| Crystal | Symmetry | Functional | Zero-frequency electronic refractive index | ion-clamped dielectric constant | Real refractive index (589 nm) | Direct absorption onset at α = 1 μm⁻¹ [eV] | Computed blueshift of the absorption onset from the bandgap [eV] | Direct absorption onset at α = 10 μm⁻¹ [eV] |
|---|---|---|---|---|---|---|---|---|
| cubic Si$_{3}$As$_{4}$ | P-43m | r2SCAN shifted to the HSE06 gap | 3.62 | 13.1 | 4.23 | 1.25 | 0.32 | 1.95 |